Computed values

3R-CuCrO2 (1-102)/orthorhombic SrHfO3 (010) interface by r2SCAN+rVV10 with HSE06 band edges → valence band offset (film relative to the substrate) 2.25 eV, conduction band offset (film relative to the substrate) -0.23 eV